Crystal  Space group  Case  Theory  Remark  Result
rhombohedral ordered Cd$_{0.5}$Zn$_{0.5}$Te  R3m, #160  under biaxial strain of +1% in the (0001) plane  PET-OMat-S (machine-learned potential)  -  lowest optical phonon frequency at Γ (imaginary shown as negative) 32.65 cm^-1
MnTiO3  R3c  at 4 GPa  r²SCAN  -  volumetric change -2.119 %
trigonal TiSiO$_{4}$  P$\bar{3}$m1, #164  -  GGA-PBEsol  -  electron effective mass m* 1.22 m₀
monoclinic Na$_{2}$MnFeF$_{6}$  C2/m, #12  -  r²SCAN  not the ground state  largest single-site spin moment (m$_{max}$) 4.272 μB